[DFT-PBEsol] Al8P6AsSb (Amm2), neutral antisite As on the P sublattice (site 3 of 3), 32-atom cell, from the pure elements: ΔE_f = 0.25 eV
[DFT (r2SCAN)] MoCo2Al (Fm-3m), neutral antisite Al on the Co sublattice, 32-atom cell, from the pure elements (remark: doubtful: it includes the strain energy of another functional's geometry): ΔE_f = 0.90 eV
[HSE06+D3(BJ)] TiPt3SSe7 (Cm), neutral Se monovacancy (site 3 of 7), 24-atom cell, from the pure elements (remark: doubtful: it includes the strain energy of another functional's geometry): ΔE_f = 2.47 eV
[DFT (r2SCAN)] HfZrPtTe6 (P3m1), neutral Te vacancy (site 5 of 6), 36-atom cell, from the pure elements (remark: doubtful: it includes the strain energy of another functional's geometry): ΔE_f = 1.61 eV
[r2SCAN+D3(BJ)-ATM] Ca2AgZn4Ge3 (P-4m2), neutral antisite Zn on the Ca sublattice, 30-atom cell, from the pure elements: ΔE_f = 3.06 eV
[r2SCAN+SOC] Ca3Ir2Si4 (C2/m), neutral antisite Ir on the Ca sublattice (15-fold site), 27-atom cell, from the pure elements (remark: doubtful: it includes the strain energy of another functional's geometry): ΔE_f = 2.29 eV
[DFT-PBEsol] Ti4P3 (I-43d), neutral P monovacancy, 28-atom cell, P-rich: ΔE_f = 3.10 eV
[DFT (r2SCAN)] InGa5PSb5 (P3m1), neutral In-on-Ga antisite (site 3 of 5), 36-atom cell, from the pure elements: ΔE_f = 0.25 eV
[DFT (r2SCAN)] MnVP2O8F2 (P-1), neutral O monovacancy (site 1 of 4), 28-atom cell, from the pure elements: ΔE_f = 2.47 eV
[MACE-MPA-0 (machine-learned potential)] Ni5Sn (R32), neutral antisite Sn on the Ni sublattice (next to 10 Ni and 2 Sn), 24-atom cell, Ni-rich: ΔE_f = 0.55 eV
[OFR2] Y4CSn2 (I4/mmm), neutral Sn vacancy, 35-atom cell, from the pure elements (remark: doubtful: it includes the strain energy of another functional's geometry): ΔE_f = 3.75 eV
[PET-OMAD-S (machine-learned potential)] Zr4InC2Se (P-6m2), neutral In monovacancy, 32-atom cell, from the pure elements: ΔE_f = 2.46 eV
[rSCAN] Pt7Al (Fm-3m), neutral Pt monovacancy (next to 2 Al and 10 Pt), 32-atom cell, Al-rich (remark: doubtful: it includes the strain energy of another functional's geometry): ΔE_f = 0.52 eV
[DFT-PBEsol] Fe3PtPd2 (Pmmm), neutral Fe-on-Pt antisite, 36-atom cell, from the pure elements: ΔE_f = 0.90 eV
[DFT-PBEsol] TaFe2Ni9 (P4/mmm), neutral Ni monovacancy (site 3 of 4), 48-atom cell, from the pure elements: ΔE_f = 2.03 eV
[r2SCAN+rVV10] Mg3In2SnO8 (Cm), neutral antisite Mg on the In sublattice (site 1 of 2), 28-atom cell, from the pure elements: ΔE_f = 0.32 eV
[DFT (r2SCAN)] ScVP2O8 (C2/m), neutral native vanadium interstitial, 36-atom cell, from the pure elements: ΔE_f = 0.14 eV
[DFT (LDA)] WSiC2 (R3m), neutral C monovacancy (4-fold site), 28-atom cell, from the pure elements (remark: doubtful: it includes the strain energy of another functional's geometry): ΔE_f = 0.50 eV
[DFT-PBEsol] SnIn2GeP4 (Fmm2), neutral antisite In on the Sn sublattice, 32-atom cell, from the pure elements: ΔE_f = -0.23 eV
[hybrid DFT (HSE06)] NaCaCoH6 (F-43m), neutral Na vacancy, 36-atom cell, from the pure elements (remark: doubtful: it includes the strain energy of another functional's geometry): ΔE_f = 4.49 eV
[DFT-PBEsol] Ba8RhAu4 (R-3m), neutral Au vacancy (site 1 of 2), 26-atom cell, from the pure elements: ΔE_f = 0.70 eV
[DFT-PBEsol] SrMg2Pd (Cmcm), neutral Mg monovacancy, 32-atom cell, from the pure elements: ΔE_f = 1.28 eV
[r2SCAN+D3(BJ)] CdS (R3m), neutral S monovacancy (site 3 of 3), 24-atom cell, S-rich: ΔE_f = 3.25 eV
[DFT (r2SCAN)] Cd4Hg3SeTe6 (P1), neutral Te monovacancy (site 1 of 6), 28-atom cell, from the pure elements: ΔE_f = 1.78 eV